First-principles data

- tetragonal LaYAuZn in P4mm: HSE06 calculated bandgap energy 0.00 eV